Calculated properties

1. CdBrI, nanosheet, biaxially strained in-plane by -0.8%: PBEsol+D3 theoretical maximum gap around the Fermi energy 2.643 eV, theoretical energy of the lowest unoccupied state relative to the highest occupied state 2.643 eV
2. zinc-blende InP [F-43m]: DFT (PBE) (remark: doubtful: it includes the strain energy of another functional's geometry) E_form -0.2 eV per atom; vs lab value: formation enthalpy -88.7 kJ/mol, or -0.46 eV/atom (298 K)
3. Sn2Ge3Si3 [P1], Al_Si defect (site 4 of 6), 1 in every 12 substituted: DFT (PBE) (remark: doubtful: it includes the strain energy of another functional's geometry) substitutional energy -0.1 eV
4. Ga4Al4As3Sb5 [P1], Te_Sb defect (site 5 of 5), 1 in every 10 substituted: DFT (r2SCAN) theoretical maximum gap around the Fermi energy 0.361 eV, theoretical energy of the lowest unoccupied state relative to the highest occupied state 0.000 eV
5. SnGeHf2O8 [Imm2]: SevenNet-l3i5 (machine-learned potential) atomic volume 12 Å^3/atom
6. MgHfB4 [Pmmm], neutral Mg-on-Hf antisite, 24-atom cell, from the pure elements: DFT (PBEsol) E_form 2.6 eV
7. Al3BN4 [P-43m]: DFT (PBE) (remark: doubtful: it includes the strain energy of another functional's geometry) mixing energy relative to BN and AlN in the F-43m structure 217.0 meV atom⁻¹
8. Sn4S7Se [R3m], Ga_Sn defect (next to 6 S), 1 in every 8 substituted: DFT (PBE) a 7.550 angstrom, lattice parameter c 17.70 angstrom, avg. dopant–NN distance (6 neighbors) 2.510 angstrom, relative variation of the volume per atom -2.094 %
9. Fe5Co2 [C2/m], (110) slab, 7.7 Å thin film: DFT (PBEsol) work function Φ 4.6 eV
10. MgBi2TiO6 [R3], neutral Bi vacancy (site 2 of 2), 30-atom cell: DFT (LDA) average outward movement of the atoms coordinating the defect site 0.213 angstrom, maximum atomic displacement in the host lattice 0.459 angstrom
11. Ta2AsP [P-6m2], (11-20) surface, 5.0 Å film: DFT (PBEsol) average nearest-neighbour interatomic distance 2.526 angstrom, film thickness measured between the outermost atomic centers 4.058 angstrom, minimum interatomic distance 2.488 angstrom
12. Ge2Si5C [I-4], (100) slab, 7.9 Å thin film: SCAN (remark: doubtful: it includes the strain energy of another functional's geometry) surface energy γ 1.7 J/m^2
13. Al3PSb2 [I-4m2], Se substituting for P, 1 in 5: PBE+D3 (remark: doubtful) total spin magnetic moment of the cell 0.000 Bohr magnetons, highest spin moment of any atom 0.000 Bohr magnetons
14. TiAl2 [Cmmm], (010) surface, 12.1 Å film: WC (remark: doubtful: it includes the strain energy of another functional's geometry) surface energy γ 1.7 J/m^2
15. TaN, slab model of the (11-20) surface, film thickness ~7 Å: DFT (PBE) a 2.898 angstrom, lattice parameter b 5.110 angstrom, average nearest-neighbour interatomic distance 2.151 angstrom, thickness excluding van der Waals radii 5.718 angstrom
16. LuInAsCl, neutral In_Lu defect in a sheet, 36 atoms per supercell: HSE06+D4 CBM depth below vacuum 4.4 eV
17. ScGe2SbTe5 [P3m1], neutral Vac_Te defect (next to 3 Sb), relative to the pure elements, supercell of 36 atoms: r2SCAN+rVV10 (remark: doubtful) E_form 1.8 eV
18. Mg2HgS2Se [P3m1], Br_Se defect, 1 in every 4 substituted: DFT (PBEsol) a 4.123 angstrom, lattice parameter c 10.24 angstrom, avg. dopant–NN distance (4 neighbors) 2.838 angstrom, relative variation of the volume per atom 2.043 %
19. monoclinic HfO2 [P21/c], (010) slab, 7.8 Å thin film: hybrid DFT (HSE06) theoretical electronic band gap 3.0 eV; vs lab value: bulk HfO2 (monoclinic, P21/c): band gap 5.8 eV
20. SrCaOsH6 [F-43m], (110) slab, 7.8 Å thin film: DFT (r2SCAN) theoretical electronic band gap 2.1 eV
21. AgIn [P-6m2], (11-20) slab, 9.7 Å thin film: DFT (r2SCAN) average DOS within approximately ±0.2 eV of the Fermi level 0.358 states/eV per atom
22. Sc2Te3, nanosheet: WC theoretical electronic band gap 0.6 eV
23. InGaTe2 [R-3m], neutral Te_In defect, relative to the pure elements, supercell of 28 atoms: DFT (r2SCAN) E_form 1.1 eV
24. costibite CoSbS [Pmn21], (100) surface, 7.2 Å film: DFT (PBEsol) work function Φ 4.8 eV
25. Ca4Te3Se [Pm-3m], Sb_Se defect, 1 in every 4 substituted: DFT (PBE) (remark: doubtful: the moment doesn't fit the electron count, so bands are partly filled on this k-mesh) total spin magnetic moment of the cell 0.779 Bohr magnetons, highest spin moment of any atom 0.169 Bohr magnetons
26. CoNiGeSi [Pmm2], (110) slab, 8.9 Å thin film: DFT (PBEsol) (remark: doubtful: the cells may differ in a second way, such as a distortion that only some of them made, so their differences needn't come from the stated change) surface energy γ 1.3 J/m^2
27. CsICl2 [R-3m], neutral Vac_Cl defect, 32 atoms per supercell: DFT (PBEsol) total spin magnetic moment of the cell 1 Bohr magnetons, highest spin moment of any atom 0.584 Bohr magnetons
28. Zn5Se4Te [I-4m2], (100) slab, 6.1 Å thin film: HSEsol theoretical electronic band gap 2.4 eV
29. SnSi2O6 [C2]: DFT (PBE) atomic volume 15 Å^3/atom
30. Al3GaSb3Bi [Pmm2]: PET-MAD-S 1.6 (machine-learned potential) E_form -0.2 eV per atom
31. 2H-WTe2 [P63/mmc], sheet, 3 layers: hybrid DFT (HSE06) CBM depth below vacuum 3.6 eV
32. ilmenite CdSnO3, (0001) slab, 15.0 Å thin film: DFT (PBEsol) ionization potential (IP) 6.4 eV